| crystal | symmetry | case | method | result |
|---|---|---|---|---|
| AgInBr2 | P-3m1, No. 164 | biaxially strained by +4.5% in the (0001) plane, cell otherwise fixed | DFT-PBE | mean distance to the nearest neighbour 3.125 Å; shortest distance from Br to its first shell of neighbours 3.027 Å; longest distance from Br to its first shell of neighbours 3.027 Å |
| Na3Li2F5 | R-3m, No. 166 | under uniaxial strain of +4.5% in the [0001] direction, other dimensions fixed | DFT-PBEsol | mean distance to the nearest neighbour 2.201 Å; shortest distance from Li to its first shell of neighbours 2.136 Å; longest distance from Li to its first shell of neighbours 2.136 Å |